Simulation summary

formula	symmetry	case	functional	remark	result
rhombohedral In₅Te₂Se₂S	#160	(112̄0) slab, 8.3 Å film	optB88-vdW	-	mean density of states in a window of roughly ±0.2 eV centred on EF 0.263 states/eV per atom
La3Pt4Ge2	C2/m	(110) surface, 8.0 Å film	hybrid DFT (HSE06)	-	mean density of states in a window of roughly ±0.2 eV centred on EF 0.496 states/eV per atom
tetragonal La₂Sc₂Sb₂P	#139	(100) slab, 7.2 Å film	DFT (r2SCAN)	-	mean density of states in a window of roughly ±0.2 eV centred on EF 1.177 states/eV per atom
tetragonal MnPdNiGa	#119	-	HISS	-	mean density of states in a window of roughly ±0.2 eV centred on EF 0.266 states/eV per atom; spin polarization P close to the Fermi level -2.95 %; maximum site-projected spin moment 4.279 Bohr magnetons
cubic MgYPdAg	#216	(110) slab, 7.2 Å film	hybrid DFT (HSE06)	doubtful	mean density of states in a window of roughly ±0.2 eV centred on EF 0.527 states/eV per atom
tetragonal Ti₄AgZn	#123	(110) slab, 6.2 Å film	hybrid DFT (HSE06)	-	mean density of states in a window of roughly ±0.2 eV centred on EF 0.763 states/eV per atom
corundum-type V2O3	R-3c	(11-20) surface, 4.8 Å film	DFT (PBEsol)	-	mean density of states in a window of roughly ±0.2 eV centred on EF 0.554 states/eV per atom; spin polarization P close to the Fermi level 56.67 %; maximum site-projected spin moment 0.991 Bohr magnetons
tetragonal LuPb₂	#139	(101) slab, 10.9 Å film	HLE17	doubtful	mean density of states in a window of roughly ±0.2 eV centred on EF 0.753 states/eV per atom
tetragonal Zr₂PdH₂	#139	-	DFT (PBEsol)	-	mean density of states in a window of roughly ±0.2 eV centred on EF 0.606 states/eV per atom
orthorhombic FePd₃Cu	#63	(100) slab, 7.8 Å film	DFT (r2SCAN)	doubtful	mean density of states in a window of roughly ±0.2 eV centred on EF 0.556 states/eV per atom; spin polarization P close to the Fermi level -43.25 %
orthorhombic V₂Pd₃	#63	(110) slab, 8.9 Å film	DFT (r2SCAN)	-	mean density of states in a window of roughly ±0.2 eV centred on EF 1.089 states/eV per atom
rhombohedral Ba₂CaBiO₆	#148	(112̄0) slab, 12.3 Å film	r2SCAN+D3(BJ)	-	mean density of states in a window of roughly ±0.2 eV centred on EF 1.018 states/eV per atom